r²SCAN+rVV10 run on ZnGaSnSb3 in Cc finished: heat of formation = -0.12 eV atom⁻¹